DFT results

a-In–Ga–Zn–O with cation ratio In:Ga:Zn = 1:1:2, O atom (bonded to 2 Ga and 1 Zn; 2.75 Å from the defect) at interstitial H (charge -1; as H on metal; nearest metals Ga at 1.6 Å, Zn at 2.1 Å, Ga at 2.6 Å, Zn at 2.7 Å and Ga at 3.1 Å) | HSE06 on r2SCAN geometries (remark: such values missed their lab check; a learned potential made the glass; usually not the lowest form at this charge) | quadrupole coupling C_Q of ¹⁷O 5.27 MHz
amorphous phase of InGaZnO4 (270 K/ps quench), O atom (bonded to 1 Ga and 2 Zn; 3.01 Å from the defect) at an O vacancy holding one H (charge -1; as H on metal; the missing O was bonded to 2 In and 2 Ga; nearest metals Ga at 2.1 Å, In at 2.4 Å, Ga at 2.4 Å, In at 2.8 Å and In at 3.2 Å) | r2SCAN meta-GGA (remark: such values missed their lab check; a learned potential made the glass; it may ionize in a larger cell; metals trap two of the electrons, and in HSE06 such forms are almost never as stable as charge +1; includes a lasting rearrangement of the glass) | quadrupole coupling C_Q of ¹⁷O 4.62 MHz | field-gradient asymmetry η 0.44
a-In–Ga–Zn–O with cation ratio In:Ga:Zn = 1:2:1, O atom (bonded to 1 In and 2 Ga at 1.80 to 2.16 Å), defect-free, quenched sample 4 | r2SCAN with semicore states (remark: such values missed their lab check; a learned potential made the glass) | quadrupole coupling C_Q of ¹⁷O 6.38 MHz
a-In–Ga–Zn–O with cation ratio In:Ga:Zn = 10:1:1, O atom (bonded to 2 In and 1 Ga; 2.78 Å from the defect) at an O vacancy holding two H (charge +2; as one H on metal and a hydroxyl; the missing O was bonded to 3 In; nearest metals In at 1.8 Å, In at 2.3 Å, In at 2.3 Å, In at 3.2 Å and In at 3.6 Å) | r2SCAN meta-GGA (remark: such values missed their lab check; a learned potential made the glass) | quadrupole coupling C_Q of ¹⁷O 5.71 MHz | field-gradient asymmetry η 0.56
a-In–Ga–Zn–O with cation ratio In:Ga:Zn = 5:1:6, O atom (bonded to 1 In and 3 Zn; 3.47 Å from the defect) at interstitial H (charge -1; as H on metal; nearest metals Zn at 1.7 Å, Zn at 1.8 Å, Zn at 2.7 Å, Zn at 3.1 Å and Zn at 3.2 Å) | r2SCAN meta-GGA (remark: such values missed their lab check; a learned potential made the glass; usually not the lowest form at this charge) | quadrupole coupling C_Q of ¹⁷O -2.82 MHz | field-gradient asymmetry η 0.89
a-In2O3, O atom (bonded to 3 In; 3.81 Å from the defect) at an O vacancy holding one H (charge +1; as H on metal; the missing O was bonded to 4 In; nearest metals In at 2.0 Å, In at 2.5 Å, In at 2.6 Å, In at 3.0 Å and In at 3.7 Å) | r2SCAN meta-GGA (remark: such values missed their lab check; a learned potential made the glass) | quadrupole coupling C_Q of ¹⁷O 5.11 MHz | field-gradient asymmetry η 0.62
amorphous In-Ga-Zn oxide (In:Ga:Zn = 2:1:1), O atom (bonded to 3 In at 2.08 to 2.12 Å), defect-free, quenched sample 5 | LAK on r2SCAN geometries (remark: such values missed their lab check; a learned potential made the glass) | quadrupole coupling C_Q of ¹⁷O 5.17 MHz
amorphous In-Ga-Zn oxide (In:Ga:Zn = 1:1:4), O atom (bonded to 1 In, 1 Ga and 1 Zn; 2.89 Å from the defect) at an O vacancy (charge 0; the missing O was bonded to 2 Ga and 1 Zn; nearest metals Ga at 1.4 Å, Ga at 1.6 Å, Zn at 1.7 Å, Ga at 3.1 Å and Ga at 3.5 Å) | r2SCAN meta-GGA (remark: such values missed their lab check; a learned potential made the glass; the sign means little, as η is near 1) | quadrupole coupling C_Q of ¹⁷O -3.25 MHz | field-gradient asymmetry η 0.90
amorphous In-Ga-O with In:Ga = 1:1, O atom (bonded to 1 In and 2 Ga at 1.83 to 2.11 Å), defect-free, quenched sample 1 | HSE06 on r2SCAN geometries (remark: such values missed their lab check; a learned potential made the glass) | quadrupole coupling C_Q of ¹⁷O 6.08 MHz
a-In–Ga–Zn–O with cation ratio In:Ga:Zn = 1:3:2, O atom (bonded to 2 Ga and 1 Zn; 3.97 Å from the defect) at interstitial H (charge -1; as H on metal; nearest metals Zn at 1.7 Å, Zn at 1.7 Å, Ga at 2.8 Å, Ga at 3.0 Å and Ga at 3.4 Å) | r2SCAN meta-GGA (remark: such values missed their lab check; a learned potential made the glass; usually not the lowest form at this charge) | quadrupole coupling C_Q of ¹⁷O 5.15 MHz | field-gradient asymmetry η 0.42
a-In–Ga–Zn–O with cation ratio In:Ga:Zn = 5:1:3, O atom (bonded to 1 In, 1 Ga and 2 Zn at 1.88 to 2.48 Å), defect-free, quenched sample 4 | r2SCAN meta-GGA (remark: such values missed their lab check; a learned potential made the glass) | quadrupole coupling C_Q of ¹⁷O -1.46 MHz | field-gradient asymmetry η 0.50
a-In–Ga–Zn–O with cation ratio In:Ga:Zn = 4:1:1, O atom (bonded to 3 In and 1 Zn; 3.17 Å from the defect) at an O vacancy holding two H (charge +2; as one H on metal and a hydroxyl; the missing O was bonded to 4 In; nearest metals In at 2.1 Å, In at 2.2 Å, In at 2.3 Å, In at 2.7 Å and In at 3.6 Å) | LAK on r2SCAN geometries (remark: such values missed their lab check; a learned potential made the glass; includes a lasting rearrangement of the glass) | quadrupole coupling C_Q of ¹⁷O 2.52 MHz